With DFT (LDA), we obtain for a (101)-oriented surface of CaCo2As2 in #139 (7.5 Å thick film) (remark: doubtful: it includes the strain energy of another functional's geometry) a surface energy of 1.3 J/m2.
With DFT (LDA), we obtain for a (110)-oriented surface of Na2CdSi in #216 (12.3 Å thick film) (remark: doubtful: it includes the strain energy of another functional's geometry) a surface energy of 0.5 J/m2.
Calculations on the (001) surface of FeB-type TiSi in Pnma (7.4 Å film) with DFT (LDA) (remark: doubtful: it includes the strain energy of another functional's geometry) yield a surface energy of 2.9 J/m2.
With DFT-PBE, we obtain for the (11-20) surface of GaAlSb2 in R3m (11.0 Å film) a surface energy of 0.5 J/m2.
Calculations on a (001)-oriented surface of manganosite (MnO) (13.0 Å thick film) with DFT-PBEsol (remark: not the ground state) yield a surface energy of 0.7 J/m2.
With RPBE, we obtain for a (100)-oriented surface of tetragonal SnP (7.6 Å thick film) a surface energy of 0.4 J/m2.
Calculations on a (001)-oriented surface of KSbSe2 in #13 (18.8 Å thick film) with DFT-PBE yield a surface energy of 0.1 J/m2.
Calculations on a (0001)-oriented surface of hexagonal Ni3Sn (6.3 Å thick film) with SevenNet-l3i5 (machine-learned potential) yield a surface energy of 1.3 J/m2.
Calculations on a (11-20)-oriented surface of WC-type TaN (8.9 Å thick film) with DFT-PBE yield a surface energy of 3.1 J/m2.
Calculations on a (010)-oriented surface of ordered Hf0.5Zr0.5O2 in #65 (6.9 Å thick film) with DFT-PBE yield a surface energy of 0.7 J/m2.
Calculations on a (100)-oriented surface of Al3P2As in #44 (5.9 Å thick film) with DFT-PBEsol yield a surface energy of 1.0 J/m2.
With DFT-r2SCAN, we obtain for a (10-10)-oriented surface of Ta5NbN6 in #189 (9.0 Å thick film) (remark: doubtful: it includes the strain energy of another functional's geometry) a surface energy of 3.4 J/m2.
With MS2, we obtain for a (0001)-oriented surface of MnCo2 in #164 (6.0 Å thick film) (remark: doubtful: it includes the strain energy of another functional's geometry) a surface energy of 2.6 J/m2.
With DFT-PBEsol, we obtain for the (100) surface of GaAl in Cmmm (10.1 Å film) a surface energy of 0.8 J/m2.
Calculations on a (100)-oriented surface of Fe2ZrSi2 in #139 (3.8 Å thick film) with PET-OMat-S (machine-learned potential) yield a surface energy of 2.2 J/m2.
Calculations on a (010)-oriented surface of ordered Zr0.5Ti0.5C in #59 (9.0 Å thick film) with DFT-PBEsol yield a surface energy of 1.7 J/m2.
Calculations on a (100)-oriented surface of monoclinic AlNbO4 in #12 (5.8 Å thick film) with vdW-DF-cx (remark: doubtful: it includes the strain energy of another functional's geometry) yield a surface energy of 0.9 J/m2.
With PET-MAD-S 1.6 (machine-learned potential), we obtain for a (11-20)-oriented surface of ordered Cd0.5Hg0.5Te in #156 (9.2 Å thick film) a surface energy of 0.2 J/m2.
With SevenNet-l3i5 (machine-learned potential), we obtain for a (100)-oriented surface of AlSb in #119 (8.2 Å thick film) a surface energy of 0.5 J/m2.
With SevenNet-l3i5 (machine-learned potential), we obtain for a (11-20)-oriented surface of Hg3SSeTe in #156 (4.5 Å thick film) a surface energy of 0.0 J/m2.
Calculations on a (100)-oriented surface of Li2AgSb in #63 (12.1 Å thick film) with DFT-PBE yield a surface energy of 0.4 J/m2.
With DFT-PBEsol, we obtain for a (10-10)-oriented surface of SiC in #194 (12.4 Å thick film) a surface energy of 3.3 J/m2. Experimentally, SiC (hexagonal, P63mc) has a mean surface energy of 3 J/m².
With DFT-PBE, we obtain for a (11-20)-oriented surface of ordered Hf0.25Zr0.25Ti0.5N in #166 (4.7 Å thick film) a surface energy of 2.7 J/m2.
With DFT-PBEsol, we obtain for a (010)-oriented surface of AlIn5As6 in #8 (6.4 Å thick film) a surface energy of 0.6 J/m2.